Calculated properties

Within r²SCAN, orthorhombic NbO6TeTl in No. 46 is found to have a formation energy of -1.80 eV per atom.
Within r²SCAN+rVV10, monoclinic AgLi3Te6Th2 in No. 12 is found to have a calculated least direct gap of 1.20 eV and a calculated band gap with spin-orbit coupling of 1.17 eV.